At the DFT (r2SCAN) level, interstitial H in amorphous InGaZnO4 of low density (4.75 g/cm³) (mean over O sites bonded to 2 In + 1 Ga) (remark: a learned potential made the glass; not checked against measurements) shows an energy relative to the mean O site, charge state +1 of -0.02 eV.